{"compound": "Ba2Zn3Se5", "space_group": "#8", "method": "r2SCAN meta-GGA", "cell volume per atom [Å^3/atom]": 28}